First-principles data

At the MEAM (force field) level, Mn3Co2Ni (P4/mmm) (+0.8% biaxial strain in the (001) plane) shows a volume of 11 Å³ per atom.